We ran r2SCAN meta-GGA on ZrTaCN (P4/mmm) and found that its modulus of elasticity in shear is 191 GPa and its E is 472 GPa.